Pd$_{2}$CuSn in I4/mmm, ε$_{biax}$ = -4.5% in the (010) plane; r²SCAN; lattice strain perpendicular to the (010) planes: 8.334 %